Calculated properties

* C54 TiSi2, Sn-for-Si substitution (Sn_Si), doped with 25% tin and biaxially strained by -3% in the (010) plane: PBEsol density of electronic states g(E) within roughly 0.4 eV on either side of the Fermi level 0.393 states/eV per atom
* V2AlC MAX phase (P63/mmc), Si substituting for Al, 1 in 8: r2SCAN density of electronic states g(E) within roughly 0.4 eV on either side of the Fermi level 0.537 states/eV per atom
* Al3As3N8 (Pm), neutral As interstitial, 28-atom cell: PBE density of electronic states g(E) within roughly 0.4 eV on either side of the Fermi level 0.076 states/eV per atom
* face-centered cubic Au: r²SCAN+D4 (remark: doubtful) density of electronic states g(E) within roughly 0.4 eV on either side of the Fermi level 0.336 states/eV per atom
* rhombohedral HfZrCSe (R3m, #160), P-for-Se substitution (P_Se), doped with 25% phosphorus and biaxially strained by -2.4% in the (0001) plane: SCAN density of electronic states g(E) within roughly 0.4 eV on either side of the Fermi level 0.232 states/eV per atom
* orthorhombic VNb2TaO8 (Cmm2, #35), neutral vacancy on the Nb sublattice (v_Nb) (site 2 of 2), 24-atom host supercell: PBEsol density of electronic states g(E) within roughly 0.4 eV on either side of the Fermi level 0.299 states/eV per atom, spin polarization near E_F 40.64 %, cell spin magnetic moment 2.905 Bohr magnetons, highest spin moment of any atom 0.697 Bohr magnetons
* cubic KCuF3, Au-for-Cu substitution (Au_Cu), 25% Au substitution: revPBE+D3(BJ) density of electronic states g(E) within roughly 0.4 eV on either side of the Fermi level 0.299 states/eV per atom
* In2AgAu5O4 (Pm): PW91 density of electronic states g(E) within roughly 0.4 eV on either side of the Fermi level 0.181 states/eV per atom
* hexagonal Mg2Sc (P63/mmc, #194), neutral vacancy on the Mg sublattice (V_Mg), 24-atom host supercell: LAK density of electronic states g(E) within roughly 0.4 eV on either side of the Fermi level 0.939 states/eV per atom
* WTaSe4 (P-6m2), neutral Se vacancy (next to 3 W), 24-atom cell: rev-vdW-DF2 (remark: doubtful) density of electronic states g(E) within roughly 0.4 eV on either side of the Fermi level 0.444 states/eV per atom
* fluorite-type CoSi2 (Fm-3m), Zn substituting for Co, 1 in 8: PBEsol density of electronic states g(E) within roughly 0.4 eV on either side of the Fermi level 0.240 states/eV per atom
* tetragonal Ti4CN3 (P4/mmm, #123): PW91 density of electronic states g(E) within roughly 0.4 eV on either side of the Fermi level 0.381 states/eV per atom
* tetragonal Ti2AuCu (P4mm, #99): WC density of electronic states g(E) within roughly 0.4 eV on either side of the Fermi level 0.586 states/eV per atom
* rhombohedral Ta3CN2 (R32, #155): revTPSS density of electronic states g(E) within roughly 0.4 eV on either side of the Fermi level 0.435 states/eV per atom
* PdIn (R-3m), Sn substituting for In, 1 in 16: WC density of electronic states g(E) within roughly 0.4 eV on either side of the Fermi level 0.392 states/eV per atom
* hexagonal MoN (P63/mmc, #194): r2SCAN density of electronic states g(E) within roughly 0.4 eV on either side of the Fermi level 0.374 states/eV per atom